DFT results

- tetragonal BaMg2PtGe [#107]: r²SCAN CIELAB lightness L* 79, a* -3, CIE b* 3, CIELAB chroma C* 5
- Mg2NiCu [Fm-3m]: r²SCAN CIELAB lightness L* 85, a* -5, CIE b* -2, CIELAB chroma C* 5
- monoclinic PdAuZn4 [#12]: r²SCAN CIELAB lightness L* 85, a* 3, CIE b* 9, CIELAB chroma C* 10
- tetragonal PtAgZn2 [#123]: r²SCAN CIELAB lightness L* 79, a* 7, CIE b* 7, CIELAB chroma C* 10